amorphous InGaZnO4 (cooled at 3 K/ps), O atom (bonded to 1 In, 1 Ga and 2 Zn; 2.86 Å from the defect) at interstitial H (charge -1; as H on metal; nearest metals Ga at 1.6 Å, Zn at 2.0 Å, Zn at 2.4 Å, Ga at 3.1 Å and Zn at 3.1 Å) by DFT (r2SCAN) (remark: not checked against measurements; a learned potential made the glass; usually not the lowest form at this charge; without the cell's charged background, about 0.2 eV higher per unit of positive charge; with the core hole its sign may differ) => O 1s binding energy shift in the initial-state approximation, relative to the O mean in the pristine film 0.18 eV, O 1s BE shift (initial state only, same atom, defective minus pristine) -0.08 eV